Calculated properties

We ran HSE06 hybrid DFT on Al on Ga's site next to Zn on Ga's site in beta-Ga2O3 (C2/m) (charge 0, spin 1/2, on the Ga site with 4 O at a mean 1.84 Å and the Ga site with 6 O at a mean 2.00 Å, about C1 symmetry, nucleus: Zn with 4 O at 1.89 to 2.03 Å, part of the defect, 2.03 Å from the atom with the most spin) (remark: the isotropic part lacks core polarization) and found that its principal component of A(⁶⁷Zn) with the smallest absolute value is -8.85 MHz, its intermediate-magnitude principal value of the ⁶⁷Zn hyperfine tensor is -9.47 MHz and its largest-magnitude principal value of the ⁶⁷Zn hyperfine tensor is -12.8 MHz.
When the reaction SiH3SiH* → SiH3* + SiH* on Si-terminated ZrSi2(021) (axes c < a < b) is calculated with harmonic transition-state theory on rev-vdW-DF2 (remark: this method missed its lab check on barriers; a bond is so stretched that an adsorbate may be little more than its pieces; the barrier may be far too high, as the path may not begin at the reactant's lowest pose; the path may not begin at the reactant's pose), the log10 k_fwd (s⁻¹) at 200 °C is 7.3, the log10 k_fwd (s⁻¹) at 300 °C is 8.3 and the log10 k_fwd (s⁻¹) at 400 °C is 9.0.
When the band of the rock of CH3 bonded to Si (mixed with the bend of OH bonded to two Al; the highest in wavenumber of 3 such; 3 modes per cell) at the reacting site before the step O-SiMe3* + AlMe3 → O-AlMe2* + SiMe4 (earlier: SiMe3(NMe2) binds at O-H and loses NMe2 as HNMe2) on hydroxylated α-Al2O3(0001) with a bridging OH density of 15.3 nm⁻² (lateral cell size 1.4 nm²) is calculated with r²SCAN+rVV10 (remark: such values missed their lab check in r2SCAN+rVV10), the min. harmonic freq. in the band is 808 cm⁻¹ and the harmonic vibrational frequency of the band's highest mode is 852 cm⁻¹.
We ran HISS on (V_As + N) near the interface of cation-terminated In0.5Ga0.5As(001) with overlying Al2O3 (2.0 Å deep in In0.5Ga0.5As, from interface 1 at its cation-terminated top (001) face bordering Al2O3) (remark: one site in one model; shallow levels aren't counted) and found that its stable charge state across the In0.5Ga0.5As band gap is 0.00 e.
We ran r2SCAN meta-GGA on interstitial zinc at the 30° Shockley partial with an aluminum core in AlP (F-43m) (Burgers vector 1/6⟨112⟩, line along ⟨110⟩, glide plane (111), core structure: glide set, with its core atoms paired along the line, one defect per 15.5 Å of line) and found that its nearest-neighbor distance of Zn at the dislocation core, charge state +2 is 2.56 Å, its Löwdin charge on Zn at the dislocation core in charge state +2 is 1.27 e, its separation between the most favourable binding site and the centre of the dislocation core in charge state +2 is 0.7 Å and its excess Voronoi cell volume in the defect-free core at its preferred segregation site (charge state +2) is 3.3 %.
We ran LAK on r²SCAN+rVV10 geometries on Se-site-doped 2H-WSe2 (P63/mmc) with an atomic ratio Ge/(Se + Ge) of 2.08% (6.7×10²⁰ cm⁻³) (bulk layered material, ordered neutral dopants, lattice constants fixed at pristine r2SCAN+rVV10 values, SOC neglected) (remark: not checked against measurements) and found that its unfolded valence-band group velocity relative to the undoped host at the one-hole-per-dopant Fermi level is 0.72, its spectral weight kept by the valence band after unfolding, at the nominal E_F for one hole per dopant is 63 %, its Ge character of the VB at the one-hole-per-dopant Fermi level is 3.1 % and its valence-band projection onto the replaced host atom prior to doping, at the Fermi level of one hole per dopant is 0.5 %.
When an O atom (bonded to 2 In and 1 Ga; 2.85 Å from the defect) at an O vacancy holding two H (charge 0; as two H on metals; the missing O was bonded to 3 In and 1 Zn; nearest metals In at 2.2 Å, Zn at 2.2 Å, In at 2.3 Å, In at 2.5 Å and Ga at 3.2 Å) in a-In–Ga–Zn–O with cation ratio In:Ga:Zn = 4:1:1 is calculated with r2SCAN meta-GGA (remark: not checked against measurements; a learned potential made the glass; with the core hole its sign may differ), the O 1s binding energy shift without final-state effects, relative to the O average in the defect-free film is 0.07 eV and the O 1s BE shift (initial state only, same atom, defective minus pristine) is -0.01 eV.
When O_i near the interfaces of the HfO2/SiO2/Si(110) stack (1.1 Å into the amorphous HfO2 from interface 3, the second interface of SiO2 with HfO2, bonded to 3 Hf + 1 O at charge 0, bonded to 2 Hf at charge -2) is calculated with HISS (remark: one site in one model; its depth differs with its charge; the same calculation in HSE06 missed its lab check), the effective U for charge state -1 is -0.23 eV.
We ran optB86b-vdW on a bilayer of GaSe-type Ga2SeTe (Se-Ga-Ga-Te from the bottom) midway between AbbA BccB and AbbA CaaC stacking (anion positions in capital letters, lowest atomic plane first) (remark: not checked against measurements; sensitive to the choice of valence shells) and found that its stacking energy relative to AbbA BccB is 20.88 meV per unit cell and its interlayer distance between facing atomic planes is 3.435 Å.
We ran G0W0@ωB97X-D3(BJ)//ωB97X-D3(BJ) on gaseous GeMe(OH)2 (name: dihydroxo(methyl)germanium) (remark: not checked against measurements) and found that its binding energy of occupied level 1 counted down from the HOMO, degenerate levels counted once is 8.3 eV, its binding energy of occupied level 2 counted down from the HOMO, degenerate levels counted once is 11.3 eV, its binding energy of occupied level 3 counted down from the HOMO, degenerate levels counted once is 11.6 eV, its binding energy of occupied level 4 counted down from the HOMO, degenerate levels counted once is 12.1 eV, its binding energy of occupied level 5 counted down from the HOMO, degenerate levels counted once is 12.7 eV and its binding energy of occupied level 6 counted down from the HOMO, degenerate levels counted once is 13.1 eV.
We ran RPBE on scandium diffusion along the Σ5 (310)[001] symmetric tilt grain boundary in fcc rhodium (remark: the same calculation in r2SCAN missed its lab check) and found that its energy change on segregation from the lowest-energy site in bulk Rh (negative if energetically favourable) is -0.76 eV.
When AlI3 adsorbed on the Cl-precovered (8.6 nm⁻²), Al/Sc-terminated Al3Sc(111) surface (simulation cell of 1.16 nm² in the surface plane) is calculated with optB88-vdW//rev-vdW-DF2 (remark: the same calculation in rev-vdW-DF2 missed its lab check on clean surfaces), the surface binding energy of the adsorbate, E_b (negative if bound) is -0.88 eV.
We ran r2SCAN meta-GGA on a Ga atom (bonded to 4 O; 3.80 Å from the defect) at an O vacancy holding two H (charge +2; as one H on metal and a hydroxyl; the missing O was bonded to 3 Ga; nearest metals Ga at 1.9 Å, Ga at 2.0 Å, Ga at 2.1 Å, Zn at 3.0 Å and Ga at 3.1 Å) in a-Ga-Zn-O (cation ratio Ga:Zn = 5:1) (remark: such values missed their lab check; a learned potential made the glass) and found that its C_Q(⁷¹Ga) is 14.4 MHz and its quadrupolar asymmetry is 0.54.
When the second transition state in the aqueous cleavage of the Si-O bond of Si(CH3)(OH)2-OSi(OH)3 (a cluster model of a low-k organosilicate) by H3PO4 with H3O⁺ (3 further explicit waters, etchant at 1 mol/L, its parts already together, associative path; at this point: H transfer) is calculated with B3LYP-D4/C-PCM, the Si–O distance to the leaving group is 1.864 Å and the unsigned wavenumber of the imaginary mode is 611 cm⁻¹.
We ran ωB97X-D3(BJ) on the gas-phase oxidative addition Rh(EtCp) + H2O → RhH(EtCp)(OH) and found that its Hirshfeld (stockholder) charge of rhodium in the product is 0.33 e.
We ran RPBE//rev-vdW-DF2 on SiH2I2 adsorbed on Ru/Si-terminated CsCl-type RuSi(110) precovered with 16.5 Ru per nm² (0.97 nm² cell) (remark: the same calculation in rev-vdW-DF2 missed its lab check on clean surfaces; the program warned about an electronic state; an adsorbed state may be short-lived; it may split as it lands) and found that its surface binding energy of the adsorbate, E_b (negative if bound) is -0.34 eV.
When a recoiling O atom in InGaZnO4 (layered, Ga/Zn-ordered structure, axes b < a < c, bonded to 1 Ga and 3 In, 182-atom cell at 0 K, kicked along [-1 0.49 -0.37], 60° from pointing at a bonded neighbour, on a line that passes 0.8 Å from the Zn atom 3.7 Å ahead, one trajectory after a recoil of 20.6 eV) is calculated with r²SCAN molecular dynamics (remark: may be off, as a trajectory didn't conserve energy well), the elapsed time t at peak PE is 109.3 fs, the recoil atom displacement at peak potential energy is 3.29 Å, the minimum Ga–Ga pair separation r_min attained in the simulation box is 2.60 Å, the minimum Ga–In pair separation r_min attained in the simulation box is 3.05 Å, the minimum Ga–O pair separation r_min attained in the simulation box is 1.60 Å and the minimum Ga–Zn pair separation r_min attained in the simulation box is 2.44 Å.
We ran HSE06 hybrid DFT on the silicon-silicon pair (SiHf–SiHf) in HfZrO4 (Pc) (polar orthorhombic phase, Hf and Zr in alternate (001) planes, charge +1, spin 1/2, about C1 symmetry, nucleus: Zr with 7 O at 2.04 to 2.33 Å, 2.33 Å from the atom with the most spin) (remark: a lower, rearranged state exists) and found that its quadrupole interaction constant eQV_zz/h for zirconium-91 is -36.6 MHz, its η_EFG is 0.25, its N↑ − N↓ in the atom's Voronoi cell is -0.007 electrons, its s-orbital spin population in the atom's PAW sphere is -0.002 electrons and its N_d↑ − N_d↓ in the atom's PAW sphere is -0.005 electrons.
We ran optB88-vdW//rev-vdW-DF2 on AlH(CH3)2* → Al(CH3)2* + H* on Al-precovered Al/Ir-terminated IrAl(110) (3.9 Al/nm²) (simulation cell of 1.02 nm² in the surface plane) (remark: this method puts whole depositions too far uphill; it may split as it lands) and found that its surface reaction energy ΔE, each adsorbate in its own cell is -0.79 eV.
We ran r²SCAN+rVV10 on interfacial Zn in a coherent heterostructure of Cu(111) and two h-BN layers (Γ = 1/0.66 atoms/nm², 1:1 interface supercell, twisted by 0°, BN lattice strained 0.7% and 0.7%) (remark: not checked against measurements; an idealized interface, with no sites tried inside the BN) and found that its surface segregation energy, substitutional solute in bulk Cu to the Cu fracture surface, negative if bound is -0.25 eV.
We ran RPBE+D4 on C substituting for Si at the coincidence interface of Pnma NiSi(010) with two sheets of graphene (one solute atom per 1.13 nm², matched at 4:21 surface cells, rotated by 12.6°, graphene strained by 2.4% and 1%) (remark: not checked against measurements; an idealized interface, with no sites tried inside the graphene; a lower, rearranged form isn't counted; the solute relaxes over 1 Å off that site) and found that its minimum segregation energy over all sites, relative to a substitutional site in bulk NiSi (negative if bound) is -1.54 eV.
When a Si vacancy close to the interface of a Si0.5Ge0.5 epilayer pseudomorphically strained to Si(001) (4.8 Å into the Si from interface 1, at a site bonded to 4 Si) is calculated with r2SCAN meta-GGA (remark: one site in one model; one charge is only metastable; the same calculation in HSE06 missed its lab check), the defect transition level (+1/0) above E_V of Si0.5Ge0.5 is -0.36 eV.
We ran HSE06 hybrid DFT on a rhodium dopant on a silicon site (RhSi) in 4H-SiC (4H polytype, charge -2, spin 3/2, on the hexagonal site of Si, about C3v symmetry, nucleus: C with 3 Si at 1.82 Å and 1 Rh at 2.07 Å, 2.07 Å from the atom with the most spin, mean of 3 alike) and found that its smallest-magnitude principal value of the ¹³C hyperfine tensor is -0.32 MHz, its principal ¹³C hyperfine coupling constant of intermediate magnitude is -0.55 MHz, its A(¹³C) principal value (largest in magnitude) is 11.3 MHz and its core-polarization correction to the ¹³C Fermi-contact hyperfine coupling is -5.32 MHz.
We ran LAK on r²SCAN geometries on an O atom (bonded to 1 Ga and 2 Zn; to 2 Ga and 2 Zn without the defect; 2.35 Å from the defect) at an O vacancy (charge +2; the missing O was bonded to 2 Ga and 2 Zn; nearest metals Ga at 2.1 Å, Zn at 2.2 Å, Ga at 2.4 Å, Ga at 3.5 Å and Zn at 3.5 Å) in a-Ga-Zn-O (cation ratio Ga:Zn = 2:1) (remark: such values missed their lab check; a learned potential made the glass; includes a lasting rearrangement of the glass; the sign means little, as η is near 1) and found that its C_Q(¹⁷O) is 3.82 MHz.